DFT results

DFT-PBE predicts that LiCrP<sub>2</sub>S<sub>6</sub> (P2/c, monoclinic) has a density of 2.24 g cm⁻³, a decomposition energy (negative if stable) of -22 meV atom⁻¹ and an E<sub>coh</sub> of 3.68 eV atom⁻¹.

DFT-r2SCAN gives TiFeSi (Pnma) a density of 5.44 g cm⁻³, a decomposition energy (negative if stable) of -33 meV atom⁻¹, an E<sub>coh</sub> of 5.32 eV atom⁻¹ and a DOS at E<sub>F</sub> of 0.25 per eV per atom. When TiFeSi (ordered Fe2P-type superstructure, orthorhombic, Ima2) is measured, the density is 5.51 g/cm³ (X-ray density).

DFT-PBE predicts that Lu<sub>7</sub>Ni<sub>2</sub> (C2/c, monoclinic) has a density of 10.02 g cm⁻³, a decomposition energy (negative if stable) of 10 meV atom⁻¹, an E<sub>coh</sub> of 4.53 eV atom⁻¹ and a DOS at E<sub>F</sub> of 1.18 per eV per atom.

r2SCAN+rVV10 predicts that LiCu3Se3 (P21/m) has an average volume per atom of 18.6 Å3/atom.

DFT-PBE gives ScMn3FeIr5 (I41md) a largest site-resolved magnetic moment of 2.97 Bohr magnetons, a net magnetization of 0.00 T and an absolute DOS spin polarization at E<sub>F</sub> of 0.0 %.

DFT-HSE06 predicts that CaBe(CO3)2 (Ibam) has a magnetization M of 0.00 Bohr magnetons per atom.

DFT-HSE06 gives Cs<sub>4</sub>BiSbCl<sub>12</sub> (P4/mmm, tetragonal) a calculated E<sub>g</sub> (direct) of 1.48 eV.

DFT-r2SCAN predicts that KLaRe<sub>2</sub>O<sub>6</sub> (Pmma, orthorhombic) has a magnetization M of 0.00 Bohr magnetons per atom.

DFT-r2SCAN predicts that KReCl5 (C2/c) has a calculated energy gap of 1.08 eV.

r2SCAN+rVV10 gives VMoO<sub>4</sub>F<sub>3</sub> (Cmc2<sub>1</sub>, orthorhombic) a density of 3.87 g cm⁻³, a decomposition energy (negative if stable) of 37 meV atom⁻¹ and an E<sub>coh</sub> of 5.29 eV atom⁻¹.

DFT-HSE06 gives HoHBr<sub>2</sub> (P6<sub>3</sub>/mmc, hexagonal) (remark: 4f levels left out) a calculated energy gap of 4.63 eV.

r2SCAN+U gives Fe<sub>2</sub>BrF<sub>5</sub> (Amm2, orthorhombic) a density of 3.60 g cm⁻³ and a decomposition energy (negative if stable) of 38 meV atom⁻¹.

DFT-r2SCAN gives MgH<sub>2</sub> (Pmmm, orthorhombic) a density of 1.13 g cm⁻³, a decomposition energy (negative if stable) of 196 meV atom⁻¹ and an E<sub>coh</sub> of 2.20 eV atom⁻¹. Measurements on MgH2 (P42/mnm) find a cohesive energy of 658.3 kJ/mol (enthalpy of atomisation at 298 K). Measurements on MgH2 (β, rutile, P42/mnm) find a density of 1.42 g/cm³ (from unit cell).

r2SCAN+rVV10 gives NaCuSc<sub>2</sub>S<sub>4</sub> (Cmcm, orthorhombic) a density of 3.38 g cm⁻³ and an E<sub>coh</sub> of 5.00 eV atom⁻¹.

r2SCAN+rVV10 gives A-type Nd<sub>2</sub>O<sub>3</sub> (remark: 4f moments left out) a magnetization M of 0.00 Bohr magnetons per atom.

vdW-DF-cx gives alpha-SnSe (Pnma, orthorhombic) a density of 6.26 g cm⁻³ and a decomposition energy (negative if stable) of -88 meV atom⁻¹. As measured, SnSe (Pnma) has a density of 6.18 g/cm³ (orthorhombic distorted rock salt, 300 K).